First-principles data

Task: estimate the r²SCAN result for interstitial B paired with interstitial N in aluminum (space group No. 225) (supercell with 108 lattice sites) (remark: not checked against measurements; only an order of magnitude, with no vibrational entropy).
Answer: log₁₀ Keq for the pairing reaction X + Y ⇌ XY at 100 °C (dilute limit, concentrations normalized per host atom) 4.8 and log₁₀ Keq for the pairing reaction X + Y ⇌ XY at 400 °C (dilute limit, concentrations normalized per host atom) 3.2

Q: What does r²SCAN give for the C-S pair (interstitial C and S on Cu's site) in Cu (space group Fm-3m) (108-site supercell) (remark: not checked against measurements; only an order of magnitude, with no vibrational entropy)?
A: The log₁₀ Keq for the pairing reaction X + Y ⇌ XY at 100 °C (dilute limit, concentrations normalized per host atom) is 2.2 and the log₁₀ Keq for the pairing reaction X + Y ⇌ XY at 400 °C (dilute limit, concentrations normalized per host atom) is 1.7.